First-principles data

| Crystal | Space group | System | Method | Result |
|---|---|---|---|---|
| ordered Mg0.5Cd0.5O(110) surface | P4/mmm | d_slab = 9.2 Å | GGA-PBE | mean nearest-neighbour (NN) spacing 2.193 Å; slab thickness between the outermost nuclei 7.076 Å; smallest interatomic separation 2.101 Å |
| TlBiTe2 | R-3m | (10-10) surface, 5.3 Å film | GGA-PBE | mean nearest-neighbour (NN) spacing 3.031 Å; slab thickness between the outermost nuclei 4.381 Å; smallest interatomic separation 2.882 Å |
| Zn2CdS3(100) surface | I-4m2 | d_slab = 5.9 Å | GGA-PBE | mean nearest-neighbour (NN) spacing 2.355 Å; slab thickness between the outermost nuclei 4.314 Å; smallest interatomic separation 2.297 Å |
| PbSb2O6-type SrSb2O6(10-11) surface | - | d_slab = 10.5 Å | GGA-PBEsol | mean nearest-neighbour (NN) spacing 2.034 Å; slab thickness between the outermost nuclei 9.248 Å; smallest interatomic separation 1.870 Å |
| CaC2-II | C2/c | (010) surface, 8.2 Å film | r²SCAN | mean nearest-neighbour (NN) spacing 1.671 Å; slab thickness between the outermost nuclei 6.996 Å; smallest interatomic separation 1.252 Å |
| ordered Cd0.5Hg0.5S0.75Se0.25(11-20) surface | P3m1 | d_slab = 10.7 Å | GGA-PBE | mean nearest-neighbour (NN) spacing 2.500 Å; slab thickness between the outermost nuclei 9.104 Å; smallest interatomic separation 2.359 Å |
| AgLi3(110) surface | Fm-3m | d_slab = 6.8 Å | GGA-PBEsol | mean nearest-neighbour (NN) spacing 2.685 Å; slab thickness between the outermost nuclei 4.632 Å; smallest interatomic separation 2.608 Å |
| InNi2Sb(100) surface | Pmn21 | d_slab = 5.7 Å | GGA-PBE | mean nearest-neighbour (NN) spacing 2.527 Å; slab thickness between the outermost nuclei 4.114 Å; smallest interatomic separation 2.471 Å |
| antifluorite Na2S(111) surface | Fm-3m | d_slab = 3.8 Å | r²SCAN | mean nearest-neighbour (NN) spacing 2.804 Å; slab thickness between the outermost nuclei 1.769 Å; smallest interatomic separation 2.804 Å |
| GaTlSeTe(100) surface | P4/mbm | d_slab = 4.2 Å | GGA-PBE | mean nearest-neighbour (NN) spacing 2.723 Å; slab thickness between the outermost nuclei 2.735 Å; smallest interatomic separation 2.464 Å |
| ordered Cd0.5Zn0.5Te(110) surface | I-42d | d_slab = 4.5 Å | GGA-PBEsol | mean nearest-neighbour (NN) spacing 2.612 Å; slab thickness between the outermost nuclei 2.950 Å; smallest interatomic separation 2.557 Å |
| AgAl | R-3m | (10-10) surface, 5.9 Å film | GGA-PBEsol | mean nearest-neighbour (NN) spacing 2.680 Å; slab thickness between the outermost nuclei 4.829 Å; smallest interatomic separation 2.656 Å |
| delta′-NbN(10-10) surface | - | d_slab = 5.1 Å | GGA-PBEsol | mean nearest-neighbour (NN) spacing 2.113 Å; slab thickness between the outermost nuclei 3.764 Å; smallest interatomic separation 2.098 Å |
| Ni2HfSi2(100) surface | I4/mmm | d_slab = 3.8 Å | GGA-PBE | mean nearest-neighbour (NN) spacing 2.333 Å; slab thickness between the outermost nuclei 2.390 Å; smallest interatomic separation 2.240 Å |
| WTaS4 | Pm | nanosheet, 1 layer thick | r2SCAN+D3(BJ) | mean nearest-neighbour (NN) spacing 2.423 Å; separation of the outermost nuclei along the surface normal 3.120 Å; length of lattice vector a 3.260 Å; unit cell dimension b 5.659 Å |
| rhombohedral GeTe(11-20) surface | - | d_slab = 16.9 Å | GGA-PBE | mean nearest-neighbour (NN) spacing 2.803 Å; slab thickness between the outermost nuclei 15.04 Å; smallest interatomic separation 2.775 Å |
| zinc-blende CdSe | F-43m | (110) surface, 8.7 Å film | GGA-PBE | mean nearest-neighbour (NN) spacing 2.622 Å; slab thickness between the outermost nuclei 6.971 Å; smallest interatomic separation 2.614 Å |
| B3P2Sb | P3m1 | (11-20) surface, 8.5 Å film | GGA-PBE | mean nearest-neighbour (NN) spacing 1.987 Å; slab thickness between the outermost nuclei 7.894 Å; smallest interatomic separation 1.910 Å |
| ZnGeBr6 | R3 | nanosheet, 1 layer thick | PBE+D3(BJ) | mean nearest-neighbour (NN) spacing 2.527 Å; separation of the outermost nuclei along the surface normal 2.946 Å; length of lattice vector a 6.454 Å |
| Sn2AuPd(10-10) surface | P-3m1 | d_slab = 14.6 Å | GGA-PBE | mean nearest-neighbour (NN) spacing 2.756 Å; slab thickness between the outermost nuclei 13.12 Å; smallest interatomic separation 2.727 Å |
| ordered Sn0.5Ge0.5Bi2Se4 | Cm | nanosheet, 2L | r2SCAN+D3(BJ) | mean nearest-neighbour (NN) spacing 2.817 Å; separation of the outermost nuclei along the surface normal 24.39 Å; average layer-to-layer distance 13.58 Å |
| Fe3Ni2 | R-3m | (0001) surface, 8.2 Å film | GGA-PBE | mean nearest-neighbour (NN) spacing 2.358 Å; slab thickness between the outermost nuclei 7.128 Å; smallest interatomic separation 2.321 Å |
| In4GaAs2Bi3 | I-4m2 | (100) surface, 4.6 Å film | GGA-PBE | mean nearest-neighbour (NN) spacing 2.736 Å; slab thickness between the outermost nuclei 3.659 Å; smallest interatomic separation 2.437 Å |
| PdBi(11-20) surface | P63/mmc | d_slab = 8.5 Å | GGA-PBEsol | mean nearest-neighbour (NN) spacing 2.753 Å; slab thickness between the outermost nuclei 6.386 Å; smallest interatomic separation 2.722 Å |
| Sc3Pb | I4/mmm | (100) surface, 4.3 Å film | GGA-PBEsol | mean nearest-neighbour (NN) spacing 3.014 Å; slab thickness between the outermost nuclei 2.513 Å; smallest interatomic separation 2.972 Å |
| rutile MoO2(001) surface | P42/mnm | d_slab = 6.7 Å | LDA | mean nearest-neighbour (NN) spacing 1.894 Å; slab thickness between the outermost nuclei 5.160 Å |
| ordered ZnSe0.5Te0.5(11-20) surface | R3m | d_slab = 8.3 Å | GGA-PBEsol | mean nearest-neighbour (NN) spacing 2.449 Å; slab thickness between the outermost nuclei 6.994 Å; smallest interatomic separation 2.385 Å |
| ilmenite TiCdO3(10-11) surface | - | d_slab = 13.0 Å | r²SCAN | mean nearest-neighbour (NN) spacing 1.929 Å; slab thickness between the outermost nuclei 12.45 Å; smallest interatomic separation 1.764 Å |
| Zr2Se3Te | Cm | sheet, 1 layer | PBE+D3(BJ) | mean nearest-neighbour (NN) spacing 2.717 Å; separation of the outermost nuclei along the surface normal 3.474 Å; length of lattice vector a 3.783 Å; unit cell dimension b 6.568 Å |
| HfMoN2 | P-6m2 | (11-20) surface, 9.1 Å film | GGA-PBE | mean nearest-neighbour (NN) spacing 2.054 Å; slab thickness between the outermost nuclei 7.718 Å; smallest interatomic separation 2.007 Å |
| lacunar spinel Ta4GaSe8(001) surface | - | d_slab = 15.5 Å | GGA-PBEsol | mean nearest-neighbour (NN) spacing 2.487 Å; slab thickness between the outermost nuclei 13.36 Å; smallest interatomic separation 2.441 Å |
| zinc-blende AlP(110) surface | F-43m | d_slab = 3.9 Å | GGA-PBEsol | mean nearest-neighbour (NN) spacing 2.292 Å; slab thickness between the outermost nuclei 2.303 Å; smallest interatomic separation 2.292 Å |